Task: estimate the r2SCAN meta-GGA result for lanthanum replacing yttrium (La_Y) in tetragonal CaYPd5Si2 (#123) (substituted fraction x = 1/4).
Answer: density of states within about 0.4 eV of the Fermi energy 0.460 states/eV per atom

Q: What does DFT (PBEsol) give for a cubic RhCoZnSn(110) slab (#216) (slab thickness = 4.3 Å)?
A: The theoretical energy band gap is 0.00 eV.

Task: estimate the r²SCAN+SOC result for the (110) surface of IrRh3 (Pmmm) (8.8 Å film).
Answer: surface formation energy 2.33 J/m²

Task: estimate the vdW-DF result for a tetragonal Ti5WCo4(101) slab (#123) (slab thickness = 11.8 Å) (remark: doubtful: it includes the strain energy of another functional's geometry).
Answer: surface formation energy 2.65 J/m²

Q: What does r2SCAN meta-GGA give for orthorhombic AuCu (#51)?
A: The density of states within about 0.4 eV of the Fermi energy is 0.276 states/eV per atom.

Task: estimate the PET-OMat-S (machine-learned potential) result for tetragonal MoCr8 (#139) (remark: without LO-TO splitting).
Answer: top zone-centre optical mode 343 1/cm

Task: estimate the HSE06 hybrid DFT result for a neutral titanium antisite on the aluminum site (Ti_Al) (site 1 of 3) in orthorhombic Ti2Cu3Al3 (#47) (32-atom supercell) (remark: doubtful: the average over energy may be far from the value at the Fermi level itself, and can even change the other way).
Answer: density of states within about 0.4 eV of the Fermi energy 0.539 states/eV per atom

Q: What does HSE06 hybrid DFT give for a (010) film of SrTa2O6 (about 8 Å thick (on the ordered crystal's own axes), with V for the outermost Ta)?
A: The VBM depth below vacuum is 7.57 eV.

Q: What does WC give for trigonal Zr15TaAu4C8As4 (#156)?
A: The density of states within about 0.4 eV of the Fermi energy is 0.540 states/eV per atom.

Q: What does HSE06 hybrid DFT give for monoclinic HfTaNbWSi2 (#8)?
A: The density of states within about 0.4 eV of the Fermi energy is 0.458 states/eV per atom and the excess enthalpy over a mechanical mixture of Fmm2 HfTa2WSi2 and Fmm2 HfNb2WSi2 is -1.514 meV atom⁻¹.

Q: What does r²SCAN+SOC give for Ca2Pd2Ge (C2/c) (remark: doubtful: it includes the strain energy of another functional's geometry)?
A: The formation energy per atom is -0.80 eV/atom.

Q: What does r2SCAN meta-GGA give for the (010) surface of TaWMo2 (Imm2) (6.7 Å film)?
A: The WF is 4.76 eV.

Q: What does r2SCAN meta-GGA give for C substituting for N (next to 1 Ti and 5 Zr) in Zr3TiN4 (P-1) (1 in 16)?
A: The ΔE_sub is 1.51 eV.

Q: What does HSE06 hybrid DFT give for a tetragonal W5Mo4(100) slab (#139) (slab thickness = 14.1 Å)?
A: The density of states within about 0.2 eV of the Fermi energy is 0.633 states/eV per atom.

Task: estimate the r²SCAN+rVV10 result for monoclinic Li2MnTeO6 (#5).
Answer: max. atomic spin moment m_s 2.621 Bohr magnetons

Q: What does TASK give for lanthanum replacing niobium (La_Nb) in fergusonite yttrium niobate (#15) (substituted fraction x = 1/4)?
A: The net μ_spin per cell is 2 Bohr magnetons and the max. atomic spin moment m_s is 0.459 Bohr magnetons.

Q: What does r2SCAN meta-GGA give for cobalt replacing zinc (Co_Zn) in zinc blende ZnS (#216) (6.25% Co substitution)?
A: The net μ_spin per cell is 3 Bohr magnetons and the max. atomic spin moment m_s is 2.417 Bohr magnetons.

Task: estimate the HSE06 hybrid DFT result for a neutral vacancy on the potassium sublattice (V_K) in rhombohedral CsK2Au3Sb2 (#166) (32-atom supercell).
Answer: theoretical largest energy gap near the Fermi level 1.008 eV and theoretical HOMO-LUMO energy gap ΔE_HL 0.000 eV

Task: estimate the PET-OMat-S (machine-learned potential) result for Lu substituting for La in SrLaAuIn (F-43m) (1 in 8).
Answer: ΔE_sub 0.38 eV

Task: estimate the AM05 result for a neutral vacancy on the scandium sublattice (V_Sc) in monoclinic Na2YScSe4 (#10) (32-atom supercell) (remark: doubtful: the moment doesn't fit the electron count, so bands are partly filled on this k-mesh).
Answer: theoretical largest energy gap near the Fermi level 1.575 eV and theoretical HOMO-LUMO energy gap ΔE_HL 0.000 eV

Q: What does HISS give for titanium replacing nickel (Ti_Ni) in CuAl2-type Ta2Ni (#140) (substituted fraction x = 1/8)?
A: The density of states within about 0.4 eV of the Fermi energy is 0.644 states/eV per atom.

Q: What does DFT (PBEsol) give for a tetragonal Rh4Zn3Sb(100) slab (#139) (slab thickness = 10.8 Å)?
A: The WF is 4.81 eV.

Task: estimate the r²SCAN+SOC result for a tetragonal YScSb(100) slab (#129) (slab thickness = 4.3 Å).
Answer: WF 3.41 eV

Q: What does HISS give for orthorhombic CaO4Cl2 (#68)?
A: The theoretical lowest direct band-gap energy E_dir is 5.613 eV.